Relaxed structures from a DFT study of C on O's site next to Sr on Zr's site in ZrO2 (P21/c); at a 3-fold site of O

They can include metastable forms, forms that only their symmetry keeps from distorting, and reference structures, such as a clean host or a free molecule. Many lattices were held, and may come from another functional. Learned potentials proposed many of the starting structures, and made any amorphous part.

A supercell with the defect (1 C, 47 O, 1 Sr and 23 Zr atoms, charge +2), relaxed in r2SCAN:
72
Lattice="-6.0151 5.2249 5.2704 -6.0151 -5.2249 5.2704 3.43 0 10.5114" pbc="T T T"
O -3.438 1.462 3.232
Sr -1.839 -0.211 3.842
O -1.007 1.416 5.258
O -5.718 -1.288 5.373
O -5.8 3.981 5.378
O -0.66 -1.396 5.496
O -3.846 -3.372 5.913
O -3.918 1.719 5.909
Zr -2.15 2.773 6.416
Zr -2.095 -2.495 6.54
Zr -5.095 0.194 6.786
Zr 0.038 0.212 6.762
O -3.309 -0.85 6.941
O -6.483 -3.828 7.751
O -1.55 1.336 7.794
O -6.693 1.385 7.817
O -6.079 3.853 7.934
O -6.178 -1.262 8.03
O -1.057 -1.362 8.08
C -8.698 -2.706 8.401
O -4.213 -4.275 8.624
O -4.33 0.922 8.626
O 0.777 0.87 8.636
O -9.507 0.952 8.718
Zr 2.456 -0.218 8.941
Zr -7.704 -0.044 8.945
Zr -2.637 -0.205 8.973
Zr -5.512 -2.825 9.398
O -8.959 -1.86 9.377
Zr -5.517 2.441 9.409
O -3.835 -1.689 9.698
O -3.805 3.521 9.719
O -7.128 1.33 10.417
O -1.994 1.26 10.397
O -1.517 -1.273 10.617
O -6.753 -1.215 10.609
O 0.384 1.625 11.244
O -4.691 -3.579 11.264
O -4.744 1.669 11.3
Zr -3.06 -2.43 11.586
Zr -3.064 2.822 11.618
Zr -0.896 0.177 11.947
Zr -5.926 0.176 12.031
Zr -11.071 0.233 12.078
O -9.331 -0.86 12.249
O 0.734 -0.962 12.328
O -4.285 4.295 12.338
O -4.238 -0.946 12.36
O -2.445 -3.901 13.034
O -7.476 1.293 13.077
O -2.415 1.297 13.089
O -7.04 -1.372 13.27
O -1.853 -1.34 13.309
O -1.948 3.877 13.26
O -5.204 0.84 13.969
Zr -3.529 -0.285 14.282
Zr -8.603 -0.237 14.26
Zr -1.466 -2.925 14.671
Zr -6.398 -2.844 14.692
Zr -6.361 2.365 14.713
Zr -1.624 2.433 14.776
O -4.65 -1.806 14.981
O -4.624 3.442 14.969
O -2.858 -3.992 15.66
O -7.96 1.243 15.666
O -2.939 1.223 15.741
O -7.476 -1.299 15.916
O -5.697 1.786 16.618
Zr -3.979 -2.401 16.977
Zr -3.982 2.895 16.955
Zr -6.828 0.225 17.293
O -5.03 -0.674 17.48

A supercell with the defect (1 C, 47 O, 1 Sr and 23 Zr atoms, charge +2), relaxed in HSE06:
72
Lattice="-6.0151 5.2249 5.2704 -6.0151 -5.2249 5.2704 3.43 0 10.5114" pbc="T T T"
O -3.433 1.467 3.234
Sr -1.801 -0.189 3.826
O -0.99 1.433 5.265
O -5.727 -1.288 5.372
O -5.809 3.972 5.375
O -0.676 -1.387 5.502
O -3.837 -3.372 5.895
O -3.912 1.713 5.902
Zr -2.147 2.773 6.424
Zr -2.096 -2.493 6.54
Zr -5.092 0.197 6.785
Zr 0.045 0.217 6.767
O -3.325 -0.867 6.969
O -6.462 -3.811 7.74
O -1.54 1.331 7.792
O -6.687 1.382 7.811
O -6.08 3.85 7.926
O -6.187 -1.254 8.034
O -1.074 -1.365 8.087
C -8.698 -2.707 8.402
O -4.206 -4.264 8.606
O -4.32 0.94 8.608
O 0.792 0.894 8.618
O -9.505 0.964 8.702
Zr 2.453 -0.223 8.94
Zr -7.706 -0.036 8.938
Zr -2.642 -0.205 8.972
Zr -5.501 -2.821 9.399
O -8.957 -1.861 9.365
Zr -5.511 2.438 9.406
O -3.849 -1.669 9.721
O -3.818 3.538 9.737
O -7.116 1.339 10.407
O -1.98 1.259 10.396
O -1.53 -1.273 10.627
O -6.774 -1.203 10.619
O -4.674 -3.602 11.24
O 0.395 1.607 11.24
O -4.733 1.651 11.277
Zr -3.067 -2.43 11.586
Zr -3.07 2.821 11.616
Zr -5.925 0.18 12.03
Zr -0.892 0.171 11.95
Zr -11.066 0.234 12.076
O -9.339 -0.871 12.263
O -4.263 -0.968 12.379
O 0.711 -0.993 12.364
O -4.302 4.272 12.361
O -2.436 -3.906 13.028
O -7.471 1.292 13.066
O -2.401 1.291 13.085
O -7.056 -1.376 13.282
O -1.885 -1.347 13.308
O -1.967 3.872 13.265
O -5.193 0.863 13.945
Zr -3.537 -0.287 14.277
Zr -8.609 -0.237 14.257
Zr -1.469 -2.928 14.668
Zr -6.394 -2.848 14.703
Zr -6.361 2.363 14.714
Zr -1.62 2.43 14.778
O -4.668 -1.784 15.008
O -4.652 3.475 14.999
O -2.845 -3.997 15.652
O -7.95 1.245 15.658
O -2.93 1.226 15.731
O -7.492 -1.3 15.924
O -5.686 1.764 16.597
Zr -3.982 -2.393 16.979
Zr -3.991 2.894 16.954
Zr -6.827 0.227 17.294
O -5.042 -0.685 17.5

A supercell with the defect (1 C, 47 O, 1 Sr and 23 Zr atoms, charge +2), relaxed in PBEsol:
72
Lattice="-6.0151 5.2249 5.2704 -6.0151 -5.2249 5.2704 3.43 0 10.5114" pbc="T T T"
O -3.439 1.454 3.23
Sr -1.796 -0.193 3.814
O -0.998 1.423 5.263
O -5.715 -1.287 5.368
O -5.8 3.981 5.373
O -0.664 -1.387 5.496
O -3.84 -3.372 5.907
O -3.916 1.722 5.911
Zr -2.144 2.778 6.418
Zr -2.089 -2.485 6.54
Zr -5.096 0.2 6.787
Zr 0.041 0.22 6.766
O -3.318 -0.858 6.963
O -6.471 -3.817 7.747
O -1.546 1.336 7.794
O -6.691 1.383 7.815
O -6.072 3.848 7.923
O -6.182 -1.259 8.032
O -1.057 -1.363 8.082
C -8.695 -2.71 8.392
O -4.212 -4.274 8.623
O -4.326 0.926 8.624
O 0.786 0.878 8.633
O -9.51 0.949 8.715
Zr 2.461 -0.228 8.94
Zr -7.703 -0.044 8.942
Zr -2.636 -0.211 8.973
Zr -5.507 -2.824 9.402
O -8.954 -1.863 9.371
Zr -5.518 2.433 9.408
O -3.842 -1.68 9.712
O -3.812 3.525 9.726
O -7.125 1.334 10.417
O -1.991 1.26 10.396
O -1.52 -1.273 10.616
O -6.763 -1.208 10.611
O 0.388 1.621 11.246
O -4.682 -3.586 11.258
O -4.74 1.665 11.293
Zr -3.059 -2.421 11.59
Zr -3.064 2.826 11.617
Zr -0.9 0.178 11.947
Zr -5.931 0.186 12.032
Zr -11.059 0.244 12.071
O 0.72 -0.977 12.34
O -9.331 -0.862 12.26
O -4.292 4.287 12.345
O -4.254 -0.952 12.366
O -2.445 -3.907 13.032
O -7.476 1.295 13.077
O -2.411 1.292 13.087
O -7.043 -1.373 13.275
O -1.875 -1.352 13.298
O -1.954 3.87 13.258
O -5.197 0.849 13.959
Zr -3.528 -0.292 14.277
Zr -8.602 -0.244 14.262
Zr -6.401 -2.851 14.696
Zr -1.47 -2.931 14.669
Zr -6.364 2.356 14.715
Zr -1.623 2.426 14.778
O -4.66 -1.797 14.993
O -4.634 3.45 14.98
O -2.855 -3.995 15.659
O -7.958 1.243 15.665
O -2.938 1.22 15.739
O -7.482 -1.298 15.917
O -5.69 1.776 16.612
Zr -3.979 -2.391 16.978
Zr -3.979 2.9 16.952
Zr -6.834 0.23 17.294
O -5.038 -0.679 17.491

A supercell with the defect (1 C, 47 O, 1 Sr and 23 Zr atoms, charge +2), relaxed in RPBE:
72
Lattice="-6.0151 5.2249 5.2704 -6.0151 -5.2249 5.2704 3.43 0 10.5114" pbc="T T T"
O -3.441 1.46 3.241
Sr -1.887 -0.243 3.863
O -1.028 1.397 5.253
O -5.701 -1.288 5.373
O -5.791 3.991 5.385
O -0.651 -1.399 5.49
O -3.852 -3.37 5.931
O -3.927 1.734 5.922
Zr -2.15 2.779 6.417
Zr -2.092 -2.497 6.539
Zr -5.09 0.196 6.784
Zr 0.029 0.209 6.76
O -3.29 -0.832 6.905
O -6.507 -3.836 7.765
O -1.562 1.342 7.797
O -6.695 1.394 7.817
O -6.082 3.857 7.946
O -6.169 -1.268 8.028
O -1.044 -1.365 8.075
C -8.702 -2.695 8.395
O -4.34 0.9 8.646
O -4.228 -4.296 8.653
O 0.753 0.833 8.664
O -9.499 0.96 8.727
Zr 2.457 -0.217 8.942
Zr -7.697 -0.043 8.941
Zr -2.635 -0.213 8.973
Zr -5.526 -2.833 9.403
O -8.968 -1.842 9.375
Zr -5.517 2.443 9.409
O -3.822 -1.715 9.672
O -3.788 3.498 9.698
O -7.139 1.326 10.419
O -2.009 1.257 10.398
O -1.505 -1.273 10.609
O -6.74 -1.22 10.605
O -4.714 -3.55 11.295
O 0.371 1.645 11.251
O -4.756 1.69 11.326
Zr -3.054 -2.43 11.582
Zr -3.059 2.828 11.621
Zr -0.903 0.185 11.941
Zr -5.921 0.177 12.031
Zr -11.076 0.237 12.09
O -9.325 -0.849 12.24
O -4.209 -0.919 12.335
O 0.759 -0.925 12.29
O -4.268 4.323 12.309
O -2.456 -3.895 13.04
O -7.482 1.293 13.083
O -2.428 1.303 13.091
O -7.025 -1.373 13.264
O -1.811 -1.332 13.317
O -1.935 3.884 13.258
O -5.219 0.807 13.994
Zr -3.52 -0.29 14.284
Zr -8.598 -0.244 14.26
Zr -1.466 -2.925 14.679
Zr -6.401 -2.846 14.688
Zr -6.357 2.36 14.712
Zr -1.636 2.435 14.779
O -4.626 -1.838 14.947
O -4.59 3.4 14.932
O -2.868 -3.994 15.67
O -7.969 1.238 15.672
O -2.946 1.213 15.747
O -7.461 -1.297 15.912
O -5.711 1.814 16.637
Zr -3.979 -2.402 16.978
Zr -3.977 2.902 16.956
Zr -6.826 0.23 17.294
O -5.015 -0.655 17.449
